{"compound": "Li₄TaBiNb₂O₁₂", "space_group": "C2", "method": "HSE", "remark": "doubtful: it includes the strain energy of another functional's geometry", "formation energy referenced to the C2/m phases of Li₂TaNbO₆ and Li₂BiNbO₆ [meV atom⁻¹]": 19.06}